DFT results

DFT (r2SCAN) gives an O atom (bonded to 1 In and 3 Zn; 2.82 Å from the defect) at interstitial H (charge -1; as a hydroxyl; nearest metals In at 2.4 Å, Zn at 2.5 Å, Zn at 2.6 Å, Zn at 2.8 Å and Zn at 2.9 Å) in non-crystalline In-Zn oxide of metal composition In:Zn = 1:3 (remark: not checked against measurements; a learned potential made the glass; it may ionize in a larger cell; metals trap two of the electrons, and in HSE06 such forms are almost never as stable as charge +1; includes a lasting rearrangement of the glass; without the cell's charged background, about 0.2 eV higher per unit of positive charge; with the core hole its sign may differ) an O 1s BE shift (initial state only) vs. mean O BE of the defect-free film of -0.30 eV and an initial-state oxygen 1s core-electron binding energy minus that of the same atom without the defect of 0.12 eV.

DFT (r2SCAN) gives an O atom (bonded to 2 In and 1 Ga; 3.63 Å from the defect) at interstitial H (charge -1; as H on metal; nearest metals Zn at 1.7 Å, In at 2.0 Å, In at 2.6 Å, Zn at 3.0 Å and Ga at 3.1 Å) in amorphous 1:2:1 indium-gallium-zinc oxide (remark: not checked against measurements; a learned potential made the glass; usually not the lowest form at this charge; without the cell's charged background, about 0.2 eV higher per unit of positive charge; with the core hole its sign may differ) an O 1s BE shift (initial state only) vs. mean O BE of the defect-free film of -0.65 eV and an initial-state oxygen 1s core-electron binding energy minus that of the same atom without the defect of -0.22 eV.

DFT (r2SCAN) predicts that an O atom (bonded to 2 In and 2 Zn; 3.23 Å from the defect) at an O vacancy (charge 0; the missing O was bonded to 3 In and 1 Zn; nearest metals Zn at 1.8 Å, In at 2.0 Å, In at 2.5 Å, In at 2.7 Å and Zn at 2.8 Å) in amorphous In-Zn oxide (In:Zn = 1:1) (remark: not checked against measurements; a learned potential made the glass; with the core hole its sign may differ) has an O 1s BE shift (initial state only) vs. mean O BE of the defect-free film of 0.06 eV and an initial-state oxygen 1s core-electron binding energy minus that of the same atom without the defect of 0.10 eV.

DFT (r2SCAN) gives an O atom (bonded to 1 In and 2 Ga; 2.88 Å from the defect) at interstitial H (charge -1; as H on metal; nearest metals Ga at 1.9 Å, In at 1.9 Å, Ga at 3.2 Å, Ga at 3.2 Å and Ga at 3.4 Å) in non-crystalline InGaZnO4 (remark: not checked against measurements; a learned potential made the glass; usually not the lowest form at this charge; includes a lasting rearrangement of the glass; without the cell's charged background, about 0.2 eV higher per unit of positive charge; with the core hole its sign may differ) an O 1s BE shift (initial state only) vs. mean O BE of the defect-free film of 0.24 eV and an initial-state oxygen 1s core-electron binding energy minus that of the same atom without the defect of -0.07 eV.

DFT (r2SCAN) predicts that an O atom (bonded to 2 In and 2 Ga; 3.16 Å from the defect) at interstitial H (charge -1; as a hydroxyl; nearest metals Ga at 2.5 Å, In at 2.6 Å, Ga at 2.8 Å, In at 3.2 Å and In at 3.3 Å) in non-crystalline In-Ga oxide of metal composition In:Ga = 1:1 (remark: not checked against measurements; a learned potential made the glass; metals trap two of the electrons, and in HSE06 such forms are almost never as stable as charge +1; without the cell's charged background, about 0.2 eV higher per unit of positive charge; with the core hole its sign may differ) has an O 1s BE shift (initial state only) vs. mean O BE of the defect-free film of 0.97 eV and an initial-state oxygen 1s core-electron binding energy minus that of the same atom without the defect of 0.00 eV.

DFT (r2SCAN) gives an O atom (bonded to 3 In and 1 Zn; 3.11 Å from the defect) at an O vacancy (charge +2; the missing O was bonded to 1 In and 2 Zn; nearest metals In at 2.4 Å, Zn at 2.4 Å, Zn at 2.7 Å, In at 3.6 Å and In at 3.7 Å) in amorphous In-Zn oxide (In:Zn = 5:1) (remark: not checked against measurements; a learned potential made the glass; without the cell's charged background, about 0.2 eV higher per unit of positive charge; with the core hole its sign may differ) an O 1s BE shift (initial state only) vs. mean O BE of the defect-free film of 0.23 eV and an initial-state oxygen 1s core-electron binding energy minus that of the same atom without the defect of -0.04 eV.

DFT (r2SCAN) gives an O atom (bonded to 1 In and 3 Zn; 2.66 Å from the defect) at an O vacancy holding one H (charge +1; as H on metal; the missing O was bonded to 2 In and 2 Zn; nearest metals In at 1.9 Å, Zn at 2.5 Å, In at 2.6 Å, Zn at 3.0 Å and Zn at 3.4 Å) in amorphous 1:1:2 indium-gallium-zinc oxide (remark: not checked against measurements; a learned potential made the glass; without the cell's charged background, about 0.2 eV higher per unit of positive charge; with the core hole its sign may differ) an O 1s BE shift (initial state only) vs. mean O BE of the defect-free film of 0.47 eV and an initial-state oxygen 1s core-electron binding energy minus that of the same atom without the defect of 0.03 eV.

DFT (r2SCAN) gives an O atom (bonded to 1 Ga and 3 Zn; 3.77 Å from the defect) at interstitial H (charge -1; as a hydroxyl; nearest metals In at 2.6 Å, In at 2.7 Å, In at 2.8 Å, In at 2.8 Å and Zn at 3.1 Å) in amorphous 4:2:3 indium-gallium-zinc oxide (remark: not checked against measurements; a learned potential made the glass; it may ionize in a larger cell; metals trap two of the electrons, and in HSE06 such forms are almost never as stable as charge +1; includes a lasting rearrangement of the glass; without the cell's charged background, about 0.2 eV higher per unit of positive charge; with the core hole its sign may differ) an O 1s BE shift (initial state only) vs. mean O BE of the defect-free film of -0.33 eV and an initial-state oxygen 1s core-electron binding energy minus that of the same atom without the defect of -0.07 eV.

DFT (r2SCAN) gives an O atom (bonded to 1 Ga and 3 Zn; 2.64 Å from the defect) at an O vacancy holding one H (charge +1; as H on metal; the missing O was bonded to 2 Ga and 2 Zn; nearest metals Ga at 1.8 Å, Zn at 2.0 Å, Ga at 2.5 Å, Zn at 2.7 Å and Zn at 2.9 Å) in non-crystalline Ga-Zn oxide of metal composition Ga:Zn = 1:1 (remark: not checked against measurements; a learned potential made the glass; without the cell's charged background, about 0.2 eV higher per unit of positive charge; with the core hole its sign may differ) an O 1s BE shift (initial state only) vs. mean O BE of the defect-free film of 1.01 eV and an initial-state oxygen 1s core-electron binding energy minus that of the same atom without the defect of 0.21 eV.

DFT (r2SCAN) gives an O atom (bonded to 1 Ga and 3 Zn; 3.85 Å from the defect) at interstitial H (charge -1; as a hydroxyl; nearest metals Zn at 2.6 Å, Zn at 2.6 Å, Zn at 2.6 Å, Zn at 2.7 Å and Zn at 2.7 Å) in non-crystalline Ga-Zn oxide of metal composition Ga:Zn = 2:1 (remark: not checked against measurements; a learned potential made the glass; metals trap two of the electrons, and in HSE06 such forms are almost never as stable as charge +1; includes a lasting rearrangement of the glass; without the cell's charged background, about 0.2 eV higher per unit of positive charge; with the core hole its sign may differ) an O 1s BE shift (initial state only) vs. mean O BE of the defect-free film of -0.44 eV and an initial-state oxygen 1s core-electron binding energy minus that of the same atom without the defect of -0.16 eV.

DFT (r2SCAN) gives an O atom (bonded to 3 In; 3.22 Å from the defect) at an O vacancy (charge +2; the missing O was bonded to 2 In and 1 Zn; nearest metals In at 2.5 Å, In at 2.5 Å, Zn at 2.6 Å, Ga at 2.7 Å and Ga at 3.4 Å) in amorphous 2:1:1 indium-gallium-zinc oxide (remark: not checked against measurements; a learned potential made the glass; without the cell's charged background, about 0.2 eV higher per unit of positive charge; with the core hole its sign may differ) an O 1s BE shift (initial state only) vs. mean O BE of the defect-free film of -0.35 eV and an initial-state oxygen 1s core-electron binding energy minus that of the same atom without the defect of 0.17 eV.

DFT (r2SCAN) gives an O atom (bonded to 2 In and 1 Zn; to 3 In and 1 Zn without the defect; 3.65 Å from the defect) at interstitial H (charge -1; as a hydroxyl; nearest metals Ga at 2.4 Å, In at 2.6 Å, In at 2.7 Å, In at 2.8 Å and In at 3.2 Å) in amorphous 4:1:1 indium-gallium-zinc oxide (remark: not checked against measurements; a learned potential made the glass; metals trap two of the electrons, and in HSE06 such forms are almost never as stable as charge +1; includes a lasting rearrangement of the glass; without the cell's charged background, about 0.2 eV higher per unit of positive charge; with the core hole its sign may differ) an O 1s BE shift (initial state only) vs. mean O BE of the defect-free film of -1.03 eV and an initial-state oxygen 1s core-electron binding energy minus that of the same atom without the defect of -1.26 eV.

DFT (r2SCAN) predicts that an O atom (bonded to 1 In, 1 Ga and 1 Zn; to 2 In, 1 Ga and 1 Zn without the defect; 2.73 Å from the defect) at interstitial H (charge -1; as a hydroxyl; nearest metals Zn at 2.4 Å, Zn at 2.5 Å, In at 2.7 Å, Zn at 2.9 Å and Zn at 3.3 Å) in amorphous In-Ga-Zn oxide (In:Ga:Zn = 5:1:6) (remark: not checked against measurements; a learned potential made the glass; it may ionize in a larger cell; metals trap two of the electrons, and in HSE06 such forms are almost never as stable as charge +1; without the cell's charged background, about 0.2 eV higher per unit of positive charge; with the core hole its sign may differ) has an O 1s BE shift (initial state only) vs. mean O BE of the defect-free film of -0.31 eV and an initial-state oxygen 1s core-electron binding energy minus that of the same atom without the defect of -0.68 eV.

DFT (r2SCAN) predicts that an O atom (bonded to 2 In and 2 Ga; 3.29 Å from the defect) at an O vacancy holding two H (charge +2; as one H on metal and a hydroxyl; the missing O was bonded to 1 In and 2 Ga; nearest metals Ga at 1.8 Å, In at 2.1 Å, Ga at 2.2 Å, In at 3.3 Å and Ga at 3.6 Å) in non-crystalline In-Ga oxide of metal composition In:Ga = 1:2 (remark: not checked against measurements; a learned potential made the glass; the structure isn't a minimum in HSE06; without the cell's charged background, about 0.2 eV higher per unit of positive charge; with the core hole its sign may differ) has an O 1s BE shift (initial state only) vs. mean O BE of the defect-free film of 0.52 eV and an initial-state oxygen 1s core-electron binding energy minus that of the same atom without the defect of 0.02 eV.

DFT (r2SCAN) gives an O atom (bonded to 1 In, 1 Ga and 1 Zn; 2.72 Å from the defect) at an O vacancy holding one H (charge -1; as H on metal; the missing O was bonded to 1 Ga and 2 Zn; nearest metals Ga at 1.9 Å, Zn at 2.0 Å, Zn at 2.5 Å, Zn at 3.5 Å and Zn at 3.6 Å) in amorphous 1:1:4 indium-gallium-zinc oxide (remark: not checked against measurements; a learned potential made the glass; metals trap two of the electrons, and in HSE06 such forms are almost never as stable as charge +1; includes a lasting rearrangement of the glass; without the cell's charged background, about 0.2 eV higher per unit of positive charge; with the core hole its sign may differ) an O 1s BE shift (initial state only) vs. mean O BE of the defect-free film of -0.33 eV and an initial-state oxygen 1s core-electron binding energy minus that of the same atom without the defect of 0.04 eV.

DFT (r2SCAN) predicts that an O atom (bonded to 3 In and 1 Zn; 3.91 Å from the defect) at an O vacancy (charge 0; the missing O was bonded to 3 In; nearest metals In at 2.0 Å, In at 2.1 Å, In at 2.3 Å, In at 2.9 Å and Zn at 3.2 Å) in amorphous 10:1:1 indium-gallium-zinc oxide (remark: not checked against measurements; a learned potential made the glass; it may ionize in a larger cell; with the core hole its sign may differ) has an O 1s BE shift (initial state only) vs. mean O BE of the defect-free film of 0.11 eV and an initial-state oxygen 1s core-electron binding energy minus that of the same atom without the defect of 0.00 eV.